Calculated properties

We ran DFT-r2SCAN on MgCrV3S8 [R3m] and found that its magnetic polarization J is 0.34 T and its degree of spin polarisation at the Fermi energy is 100 %. We ran DFT-r2SCAN on SrRhTeO6 [P312] and found that its magnetic polarization J is 0.092 T. We ran DFT-r2SCAN on Ni3RhIr2 [Fddd] and found that its magnetic polarization J is 0.092 T and its degree of spin polarisation at the Fermi energy is 3 %. When KVO(AsO4) [Pna21] is calculated with r²SCAN+U, the magnetic polarization J is 0.10 T.